DFT results

elemental silicon-I, Au–Ge complex (Au_Si–Ge_Si), charge +1, spin 1, about Cs symmetry, nucleus: Ge with 3 Si at 2.39 to 2.40 Å and 1 Au at 2.57 Å, part of the defect, 2.57 Å from the atom with the most spin by HSE06 hybrid DFT (remark: the ground state is unsure) → Voronoi atomic spin population ρ 0.032 electrons, spin-up minus spin-down s occupation in the atom's PAW sphere -0.001 electrons, PAW-sphere p spin population of the atom 0.009 electrons, atomic d spin population ρ_d (PAW sphere) 0.005 electrons
zinc-blende SiGe, Ni incorporated on the Si sublattice (Ni_Si), an ordered alloy, charge -2, spin 1, about C3v symmetry, nucleus: Ge with 1 Ni at 2.33 Å and 3 Si at 2.39 to 2.41 Å, 2.33 Å from the atom with the most spin, mean of 3 alike by r²SCAN on HSE06 geometries → Voronoi atomic spin population ρ 0.109 electrons
monoclinic HfO2 [P21/c], Si on Hf's site next to Sn on Hf's site, charge -1, spin 1/2, about C1 symmetry, nucleus: Si with 4 O at 1.65 to 1.72 Å, part of the defect, 3.92 Å from the atom with the most spin by r²SCAN on HSE06 geometries (remark: this charge is never the stable one) → Voronoi atomic spin population ρ 0.009 electrons
C [Fd-3m], Be on C's site next to Sn on C's site, charge -1, spin 1/2, about C3v symmetry, nucleus: Sn with 6 C at 1.93 to 2.46 Å and 1 Be at 1.96 Å, part of the defect, 1.96 Å from the atom with the most spin by r²SCAN on HSE06 geometries → Voronoi atomic spin population ρ 0.194 electrons
zinc-blende gallium monoarsenide, O–H complex (O_As–H_i), charge +1, spin 1/2, about Cs symmetry, nucleus: Ga with 4 As at 2.45 Å, 3.93 Å from the atom with the most spin, mean of 2 alike by HSE06 hybrid DFT (remark: this charge is never the stable one) → Voronoi atomic spin population ρ 0.022 electrons, spin-up minus spin-down s occupation in the atom's PAW sphere 0.005 electrons, PAW-sphere p spin population of the atom 0.011 electrons, atomic d spin population ρ_d (PAW sphere) 0.003 electrons
hafnium zirconate [Pc], F–Ta complex (F_O–Ta_Hf), polar orthorhombic phase, Hf and Zr in alternate (001) planes, charge -1, spin 1/2, on the O site with 2 Hf and 2 Zr at a mean 2.19 Å, about C1 symmetry, nucleus: Ta with 6 O at 1.99 to 2.42 Å and 1 Zr at 2.91 Å, part of the defect and with the most spin by HSE06 hybrid DFT (remark: this charge is never the stable one) → Voronoi atomic spin population ρ 0.582 electrons, spin-up minus spin-down s occupation in the atom's PAW sphere 0.107 electrons, PAW-sphere p spin population of the atom 0.001 electrons, atomic d spin population ρ_d (PAW sphere) 0.523 electrons, f-projected spin magnetization within the atom's PAW sphere 0.001 electrons
β-gallium sesquioxide [C2/m], C–Ge complex (C_O–Ge_Ga), charge 0, spin 1/2, on the Ga site with 4 O at a mean 1.84 Å and the O site with 3 Ga at a mean 1.87 Å, about C1 symmetry, nucleus: C with 1 Ge at 1.83 Å and 2 Ga at 1.89 to 1.93 Å, part of the defect and with the most spin by r²SCAN on HSE06 geometries → Voronoi atomic spin population ρ 0.811 electrons
monoclinic zirconium(IV) oxide [P21/c], Co incorporated on the Zr sublattice (Co_Zr), charge 0, spin 5/2, about C1 symmetry, nucleus: Zr with 7 O at 2.05 to 2.26 Å, 3.8 Å from the atom with the most spin by DD-PBE0 on HSE06 geometries → Voronoi atomic spin population ρ 0.011 electrons
beta-Si3N4 [P63/m], Mg on Si's site next to Si on N's site, charge -2, spin 1/2, on the N site with 3 Si at a mean 1.74 Å, about Cs symmetry, nucleus: Si with 4 N at 1.75 to 1.76 Å, 2.83 Å from the atom with the most spin by HSE06 hybrid DFT → Voronoi atomic spin population ρ 0.029 electrons, spin-up minus spin-down s occupation in the atom's PAW sphere -0.001 electrons, atomic d spin population ρ_d (PAW sphere) 0.005 electrons
4H-carborundum, B–C complex (B_Si–C_Si), 4H polytype, charge 0, spin 1/2, on the quasi-cubic site of Si and the quasi-cubic site of Si, about C1 symmetry, nucleus: C with 4 Si at 1.88 to 1.90 Å, 2.94 Å from the atom with the most spin by r²SCAN on HSE06 geometries → Voronoi atomic spin population ρ 0.046 electrons
wurtzite ZnO [P63mc], Ag on Zn's site next to Na on Zn's site, charge -1, spin 1/2, about Cs symmetry, nucleus: Ag with 4 O at 2.02 to 2.26 Å, part of the defect and with the most spin by r²SCAN on HSE06 geometries (remark: sensitive to the k-mesh) → Voronoi atomic spin population ρ 0.369 electrons
HfSiO4 [I41/amd], Ti on Hf's site, charge -2, spin 1, about Cs symmetry, nucleus: Si with 4 O at 1.60 to 1.63 Å, 3.53 Å from the atom with the most spin by r²SCAN on HSE06 geometries → Voronoi atomic spin population ρ 0.006 electrons